Simulation summary

* BaCuAs [P213]: DD-r²SCANH calculated widest gap near the Fermi level 1.368 eV, calculated gap between filled and empty levels 1.368 eV
* LiInI4O12, Ti substituting for I (site 2 of 2) in a sheet, 1 in 8: DFT (PBEsol) calculated widest gap near the Fermi level 2.345 eV, calculated gap between filled and empty levels 0.708 eV
* ScCaAsO [Pmma]: HSE06 hybrid DFT calculated widest gap near the Fermi level 0.465 eV, calculated gap between filled and empty levels 0.465 eV
* BeRbCl3 [C2/m], point defect H_i^0, 30-atom cell: HSE06 hybrid DFT calculated widest gap near the Fermi level 4.427 eV, calculated gap between filled and empty levels 4.427 eV, net spin moment of the cell 1 μB
* HgCu2O4 [I41/a], point defect Ga_Hg, 1 in 4: HSE06 hybrid DFT calculated widest gap near the Fermi level 1.371 eV, calculated gap between filled and empty levels 0.000 eV
* SnSe2, Cl substituting for Se in a sheet, 1 in 24: DFT (PBEsol) calculated widest gap near the Fermi level 0.694 eV, calculated gap between filled and empty levels 0.000 eV
* ordered Mg0.4Zn0.6O [Cm], point defect Al_Zn (site 1 of 2), 1 in 9: optB88-vdW calculated widest gap near the Fermi level 1.660 eV, calculated gap between filled and empty levels 0.000 eV [lab value: Mg0.4Zn0.6O (alloy, wurtzite, P63mc): optical gap 4.35 eV (film, 298 K, direct-gap plot, excitonic edge, barrier layer, optical transmittance)]
* NaZnP [P63/mmc], neutral Zn-on-Na antisite, 24-atom cell: HSE06 hybrid DFT calculated widest gap near the Fermi level 0.404 eV, calculated gap between filled and empty levels 0.000 eV